DFT results

* transition state in the aqueous oxidation of the Si-Si bond of SiH(SiH3)2-SiH3 (a cluster model of silicon) by peracetic acid with HF, 3 further explicit waters, etchant at 1 mol/L, its parts already together, one-step oxidation; at this point: 2 Si-O bonds form, Si-Si breaks, O-O breaks and 2 H transfers: ωB97M-V/SMD//B3LYP-D4 Wiberg bond order (WBO) of the silicon–silicon bond to the leaving group 0.76, charge of the central Si in Knizia's intrinsic atomic orbital scheme -0.01 e, IAO partial charge of the leaving silicon atom 0.61 e, WBI of the forming Si–O bond 0.14
* second transition state in the aqueous oxidation of the Si-Si bond of SiH2F-SiH3 (a cluster model of silicon) by peracetic acid, 3 further explicit waters, etchant at 1 mol/L, multistep oxidation; at this point: Si-O forms, Si-Si breaks, O-O breaks and 2 H transfers: ωB97M-V/SMD//B3LYP-D4 Wiberg bond order (WBO) of the silicon–silicon bond to the leaving group 0.71, charge of the central Si in Knizia's intrinsic atomic orbital scheme 1.05 e, IAO partial charge of the leaving silicon atom 0.35 e
* the first transition state in the aqueous cleavage of the Si-Si bond of Si(OSiH3)(SiH3)(OH)-SiH3 (a cluster model of silicon with oxygen) by HF2⁻, 3 further explicit waters, etchant at 1 mol/L, associative path; at this point: Si-F forms and 2 H transfers: ωB97M-V/SMD//B3LYP-D4 Wiberg bond order (WBO) of the silicon–silicon bond to the leaving group 0.93, charge of the central Si in Knizia's intrinsic atomic orbital scheme 1.08 e, IAO partial charge of the leaving silicon atom 0.34 e, WBI of the forming Si–F bond 0.22
* second transition state in the aqueous cleavage of the Si-Si bond of SiH2(OH)-Si(SiH3)3 (a cluster model of silicon) by F⁻, 3 further explicit waters, etchant at 1 mol/L, associative path; at this point: Si-Si breaks: ωB97M-V/SMD//B3LYP-D4 Wiberg bond order (WBO) of the silicon–silicon bond to the leaving group 0.54, charge of the central Si in Knizia's intrinsic atomic orbital scheme 1.24 e, IAO partial charge of the leaving silicon atom -0.36 e